Within r²SCAN+D3(BJ), trigonal Ga₇InSSe₇ (P3m1, No. 156) ([11̄00]–[0001] shear strain: +2.25%) is found to have a mh* (harmonic average over directions) of 0.352 m_0, an energy relative to the unstrained structure of 0.353 meV per atom and a shear stress component of 0.215 GPa. rhombohedral Mg₂O₅Zn₃ (R3m, No. 160) was studied in DFT-PBEsol, where its mh* (harmonic average over directions) equals 0.744 m_0. Within DFT-PBE, tetragonal HZO (HfZrO₄) (P4̄m2, No. 115) (biaxially strained by +1.6% in the (001) plane) (remark: doubtful) is found to have a mh* (harmonic average over directions) of 1.436 m_0. InAlSb2 (R3m) (+1.5% biaxial strain in the (0001) plane, other dimensions held) was studied in SCAN, where its mh* (harmonic average over directions) equals 0.068 m_0, its energy relative to the unstrained structure equals 4.778 meV per atom and its direction-averaged in-plane stress σip (positive for tension) equals 1.711 GPa.